Calculated properties

PBE+D3(BJ) run on CuCdO₂ (#11) finished: density of states within about 0.2 eV of the Fermi level = 0.194 states/eV per atom
WC run on Ba2FeTaO6 (P4/mmm) (remark: not the ground state) finished: density of states within about 0.2 eV of the Fermi level = 0.239 states/eV per atom, spin polarisation near the Fermi level = -55.29 %, largest spin moment on one atom = 3.463 μB
PBE+D3(BJ) run on Rb3Cl2Br (P-6m2) finished: calculated band gap = 4.42 eV
DFT-PBE run on Cd₂Mg₂SeTe₃ (#38), under uniaxial strain of -1% in the [001] direction finished: volume = 33.5 Å³/atom
vdW-DF-cx run on Al₂Ga₂InP₅ (#44), (010) plane strained biaxially by -3.6% finished: volume = 20.8 Å³/atom
PET-OMat-S (machine-learned potential) run on TaSi₂CGe₂ (#156) finished: shear modulus (Hill average) = 23.82 GPa, Young's modulus (Hill average) = 66.30 GPa, elastic constant C11 = 116.1 GPa, elastic constant C12 = 98.14 GPa, elastic constant C13 = 70.33 GPa, elastic constant C33 = 227.8 GPa
DFT-PBE run on Fe₂Pt (#12) finished: magnetic moment = 1.95 μB/atom
DFT-r2SCAN run on Al₈CuAg₃ (#21), (001) plane strained biaxially by -1.6% finished: volume = 16.3 Å³/atom